DFT results

SbOBr3 (space group C2/m) | rev-vdW-DF2 | mean atomic volume 26 Å^3/atom
Ag3P (space group Pm-3m) | HSE | calculated electronic band gap 2.0 eV
Eu3SnZnTe5 (space group R3m) | GGA-PBEsol | a-axis lattice constant 4.399 Å | c lattice constant 54.51 Å | density 6.969 g/cm³ | mean nearest-neighbour (NN) spacing 3.097 Å | shortest Zn–neighbor distance in the first coordination shell 2.940 Å | longest center-to-vertex distance in the Zn coordination polyhedron 2.947 Å
Ga7AlTeSe7 (space group P3m1), +0.5% uniaxial strain along [1-100] | BEEF-vdW | calculated smallest valence-to-conduction band gap at the same k-point 0.663 eV
Pd2AsTe3 (space group P-3m1) | SG4 | calculated electronic band gap 0.0 eV
MnPt2Ni5 (space group Cmmm), on the lattice of MnFe2Ni5 | GGA-PBEsol | mean nearest-neighbour (NN) spacing 2.477 Å | average Pt-site bond length (12 nearest neighbors) 2.481 Å
NiMn2NbO6 (space group P1) | CHGNet 0.3.0 (machine-learned potential) | bulk modulus K 118 GPa
Cu2ZrTe3 (space group P21/m) | rev-vdW-DF2 | density 6.499 g/cm³ | mean nearest-neighbour (NN) spacing 2.666 Å | a-axis lattice constant 7.579 Å | b-axis lattice constant 3.970 Å | c lattice constant 10.55 Å | lattice parameter β (conventional cell) 104.6 °
ordered AgCl0.5I0.25Br0.25 (space group Fmm2) | r²SCAN0 | calculated electronic band gap 3.4 eV
anosovite-type Ta3N5, +3% uniaxial strain along [001], other dimensions held | HSE | calculated smallest valence-to-conduction band gap at the same k-point 2.423 eV
Pb3ZrTiRuO9 (space group Amm2), +1.2% biaxial strain in the (100) plane | r²SCAN | magnetic moment 0.1 Bohr magnetons per atom
Ti5Ru3 (space group Im-3m) | GGA-PBEsol | electronic density of states near the Fermi level (within about 0.2 eV) 1.104 states/eV per atom | spin polarisation near the Fermi level -2.07 % | G_Hill 69.73 GPa | isotropic Young's modulus in the Voigt–Reuss–Hill (VRH) scheme 187.1 GPa | elastic modulus C11 333.1 GPa | elastic modulus C12 128.2 GPa
LaTa2Si2C (space group P4/mmm) | HSE (remark: doubtful: it includes the strain energy of another functional's geometry) | ΔE_f -0.7 eV/atom
Pt3Sn (space group Fm-3m) | PET-OMat-S (machine-learned potential) (remark: doubtful: the cell is unstable against strain in DFT) | elastic modulus C11 158.7 GPa | elastic modulus C12 200.7 GPa | elastic modulus C44 62.59 GPa
TaTiNbMo5 (space group I4mm) | HSE | electronic density of states near the Fermi level (within about 0.2 eV) 0.567 states/eV per atom
RbCoBiCl6 (space group P312), spins ferromagnetic | r²SCAN | ΔE_f -1.3 eV/atom
Pd2CrTe4 (space group C2/m), spins parallel | LDA (remark: doubtful) | magnetic moment 0.3 Bohr magnetons per atom
Cu2TiN2 (space group P-3m1) | PET-MAD-S 1.6 (machine-learned potential) | elastic modulus C44 74.00 GPa | ν_VRH 0.286 | polycrystalline longitudinal sound velocity 6.835 km s⁻¹ | transverse elastic wave velocity in the polycrystal 3.741 km s⁻¹ | Debye temperature (elastic) 574.9 K
TaWS4 (space group P-6m2) | rSCAN | calculated electronic band gap 0.0 eV
ThBi (space group Pm-3m) | LDA (remark: doubtful: it includes the strain energy of another functional's geometry) | energy relative to the ordered R-3m structure -306.2 meV/atom
CaNi2Al (space group P4/mmm) | GGA-PBEsol | bulk modulus K 89 GPa
SbAlBr6 (space group C2/m) | HSE06+D3 | electron band mass 2.30 m_e
La2SiO5 (space group C2/c) | PET-OMat-S (machine-learned potential) | mean atomic volume 17 Å^3/atom
ordered In0.5Ga0.5Se (space group P4/mmm) | LDA | electronic density of states near the Fermi level (within about 0.2 eV) 0.409 states/eV per atom | average electron speed at the Fermi level 7.945 10⁵ m/s